{"formula": "Lu₂SO₂", "sg": "Ima2", "xc": "rVV10", "remark": "doubtful: it includes the strain energy of another functional's geometry", "Lu₂S₃–Lu₂O₃ mixing energy (R3̄c endmembers as reference) [meV/atom]": 46.92}